BaSrZnSeO6 (space group #216) was studied in HSE06 (remark: doubtful: the cell and its end members may not have kept one structure), where its energy relative to the composition-weighted average of Ba2ZnSeO6 and Sr2ZnSeO6 in their Fm-3m forms equals 8.965 meV atom⁻¹.